Simulation summary

reaction MoH2(Cp)* → MoH(Cp)* + H* on Mo(110) by rev-vdW-DF2 (remark: this method missed its lab check) -> intrinsic activation energy of the surface step, from the adsorbed reactant 0.37 eV
*SiBr₂N(CH₃)₂ → *SiBrN(CH₃)₂ + *Br on C54-TiSi₂(111) (Si-terminated) by optB88-vdW//rev-vdW-DF2 (remark: the same calculation in rev-vdW-DF2 missed its lab check) -> intrinsic activation energy of the surface step, from the adsorbed reactant 0.44 eV